Q: What does DFT (PBEsol) give for a nanosheet of ordered MgBr$_{1.5}$Cl$_{0.5}$?
A: The hole effective mass m$_h$* harmonically averaged over directions is 0.721 m_0 and the average in-plane Young's modulus Y$_{2D}$ is 28.37 N/m.

Task: estimate the PBE+D3(BJ) result for SnW$_3$Se$_5$Te$_3$ (space group Pm).
Answer: ΔE$_f$ -0.2 eV per atom

Q: What does DFT (PBE) give for TaNb$_2$VO$_8$ (space group P2/m)?
A: The near-E$_F$ spin polarization is 33.98 % and the largest atomic spin magnetic moment is 1.568 μ_B.

Task: estimate the r2SCAN meta-GGA result for ZnSn$_2$CaO$_4$ (space group P4mm).
Answer: theoretical energy band gap 1.7 eV

Q: What does PBE+D3(BJ) give for sodium orthoplumbate (Na$_4$PbO$_4$) (space group P$\bar{1}$) (on the lattice of Na4SnO4)?
A: The electron effective mass is 0.38 m_0.

Q: What does MACE-MPA-0 (machine-learned potential) give for AlGaO$_3$ (space group Pmn2$_1$) (-1% biaxial strain in the (001) plane)?
A: The volume is 15 Å^3/atom.

Q: What does PBE+D3(BJ) give for SnZnO$_2$ (space group Imma)?
A: The calculated density is 5.337 g/cm3, the average distance from each atom to its closest neighbor is 2.076 Å, the a-axis length is 5.509 Å, the b-axis lattice constant is 5.585 Å, the lattice constant c is 8.741 Å and the mean Zn-site bond distance (CN = 4) is 2.022 Å.

Task: estimate the PET-MAD-S 1.6 (machine-learned potential) result for ZrPtGe (space group F-43m).
Answer: polycrystalline P-wave velocity 4.585 km s⁻¹, transverse wave speed c$_T$ in a polycrystalline solid 2.282 km s⁻¹ and Debye characteristic temperature from elastic data 282.7 K

Q: What does HSE06@PBE give for MoW$_2$O$_9$ (space group Cmmm) (+3.38% shear strain between [001] and [100])?
A: The theoretical energy band gap is 1.9 eV.

Q: What does r2SCAN meta-GGA give for Ag3VO4 (space group C2/c) (-2.25% biaxial strain in the (001) plane, other dimensions held)?
A: The theoretical min. direct gap is 1.423 eV.

Task: estimate the DFT (PBE) result for B2 HfRu.
Answer: compression modulus 199 GPa

Task: estimate the PBE0 result for chalcopyrite CuGaTe2 (space group I-42d).
Answer: theoretical energy band gap 1.7 eV
Measurements on it find a band gap of 1.24 eV (chalcopyrite).